amorphous Al57Zn19Na14Si10 oxide by r2SCAN+rVV10 (remark: a learned potential made the glass) → mass density 3.305 g/cm3, modulus of elasticity 107 GPa, average coordination number of the cations 4.44, mean bond distance 1.927 Å, E_form -2.82 eV atom⁻¹
amorphous Co61Ni29Ta10 by r²SCAN (remark: a learned potential made the glass) → mass density 10.22 g/cm3, ⟨CN⟩ 12.4, mean bond distance 2.541 Å, E_form 0.0595 eV atom⁻¹
a-Ta2O5-HfO2-SrO-Lu2O3 (27.9 mol% HfO2, 17.1 mol% SrO and 3.9 mol% Lu2O3, balance Ta2O5) by r2SCAN with HSE06's shift (remark: a learned potential made the glass) → calculated Tauc optical gap 4.81 eV, index of refraction at 633 nm 2.048
Co68B16Zr16 metallic glass by r²SCAN (remark: a learned potential made the glass) → mass density 8.003 g/cm3, ⟨CN⟩ 12.0, mean bond distance 2.535 Å, E_form -0.0837 eV atom⁻¹
a-Ge40Te39Se21 by r2SCAN with HSE06's shift (remark: a learned potential made the glass; this method failed a lab check: Tauc gap, between like materials) → calculated Tauc optical gap 0.573 eV
a-In0.6Zn0.27Ga0.13O1.365 by r2SCAN with HSE06's shift (remark: a learned potential made the glass) → index of refraction at 633 nm 2.112
a-Al2O3-B2O3-SiO2-BaO (35.2 mol% Al2O3, 21.1 mol% B2O3 and 7.8 mol% BaO, balance SiO2) by r2SCAN with HSE06's shift (remark: a learned potential made the glass) → calculated Tauc optical gap 6.49 eV, index of refraction at 633 nm 1.565
a-ZnO-GeO2-In2O3-Ga2O3 (21.5 mol% GeO2, 7.3 mol% In2O3 and 5.6 mol% Ga2O3, balance ZnO) by r2SCAN with HSE06's shift (remark: a learned potential made the glass) → index of refraction at 633 nm 1.976
a-Nb2O5-TiO2-GeO2 (40.8 mol% Nb2O5 and 16.9 mol% GeO2, balance TiO2) by r2SCAN with HSE06's shift (remark: a learned potential made the glass) → calculated Tauc optical gap 4.14 eV, index of refraction at 633 nm 2.156
a-HfO2-SiO2-Al2O3-Y2O3 (38 mol% SiO2, 6.1 mol% Al2O3 and 5.6 mol% Y2O3, balance HfO2) by r2SCAN with HSE06's shift (remark: a learned potential made the glass) → calculated Tauc optical gap 5.98 eV, index of refraction at 633 nm 1.849
a-B2O3-SiO2 (37 mol% B2O3, balance SiO2) by r2SCAN with HSE06's shift (remark: a learned potential made the glass) → calculated Tauc optical gap 8.20 eV, index of refraction at 633 nm 1.443
amorphous Zn56In23Sn21 oxide by r²SCAN (remark: a learned potential made the glass) → ε(0) 14.6
a-SiO2-Na2O-P2O5-B2O3 (13.2 mol% Na2O, 10.5 mol% P2O5 and 7.9 mol% B2O3, balance SiO2) by r2SCAN with HSE06's shift (remark: a learned potential made the glass) → calculated Tauc optical gap 6.94 eV, index of refraction at 633 nm 1.477
amorphous SnO2-doped Ga2O3 (23 mol% SnO2) by r²SCAN (remark: a learned potential made the glass) → ε(0) 11.4
a-Ta2O5-ZrO2 (43.9 mol% Ta2O5, balance ZrO2) by r2SCAN+rVV10 (remark: a learned potential made the glass) → mass density 6.822 g/cm3, modulus of elasticity 102 GPa, average coordination number of the cations 5.98, mean bond distance 2.035 Å, E_form -3.25 eV atom⁻¹
amorphous Hf45Ti37Al18 oxide by r2SCAN+rVV10 (remark: a learned potential made the glass) → mass density 6.525 g/cm3, modulus of elasticity 138 GPa, average coordination number of the cations 5.78, mean bond distance 2.011 Å, E_form -3.47 eV atom⁻¹
a-Al0.6La0.4O0.73N0.51 by r2SCAN with HSE06's shift (remark: a learned potential made the glass) → calculated Tauc optical gap 3.84 eV, index of refraction at 633 nm 2.101
a-HfO2-Sc2O3-ZrO2-Al2O3 (28.9 mol% ZrO2, 16.4 mol% Sc2O3 and 9.4 mol% Al2O3, balance HfO2) by r2SCAN with HSE06's shift (remark: a learned potential made the glass) → calculated Tauc optical gap 5.32 eV, index of refraction at 633 nm 2.069
a-Al0.57Y0.33Zr0.1O0.78N0.52 by r2SCAN+rVV10 (remark: a learned potential made the glass) → mass density 4.133 g/cm3, modulus of elasticity 138 GPa, average coordination number of the cations 4.86, mean bond distance 2.078 Å, E_form -2.64 eV atom⁻¹
amorphous Hf54Sc46 oxide by r²SCAN (remark: a learned potential made the glass) → ε(0) 19.7
a-Al2O3-TiO2-Nb2O5 (28.7 mol% Al2O3 and 18.4 mol% Nb2O5, balance TiO2) by r²SCAN (remark: a learned potential made the glass) → ε(0) 18.5
amorphous In57Zn43 oxide by r2SCAN+rVV10 (remark: a learned potential made the glass) → mass density 6.412 g/cm3, modulus of elasticity 99.3 GPa, average coordination number of the cations 4.97, mean bond distance 2.099 Å, E_form -1.67 eV atom⁻¹
a-Te50Se27Ge18Sb5 by r2SCAN with HSE06's shift (remark: a learned potential made the glass) → index of refraction at 1550 nm 3.538
amorphous Y2O3/Sc2O3-doped SiO2 (13.6 mol% Y2O3 and 9.9 mol% Sc2O3) by r²SCAN (remark: a learned potential made the glass) → calculated energy gap including band tails 4.22 eV